| Compound | Space group | System | Theory | Distance from Ce to its farthest first-shell neighbor [Å] | Strain averaged over the two transverse directions [%] |
|---|---|---|---|---|---|
| Ce1 Si1 | No. 62 | +0.8% axial strain in the [010] direction | GGA-PBEsol | 3.156 | -0.228 |